When a single Ne atom on a pristine freestanding 1H-MoTe$_{2}$ monolayer is calculated with RPBE-D3(0) on r²SCAN+rVV10 geometries (remark: r2SCAN+rVV10 missed its lab check on the few such cases measured; partly strain, at r2SCAN+rVV10's lattice constant), the energy at the top of the permeation barrier, measured from the gas-phase level is 5.77 eV, the permeation barrier from the physisorbed state is 5.82 eV and the barrier E$_{b}$ from the well in the pore to the highest-energy point of the transit is 0.36 eV.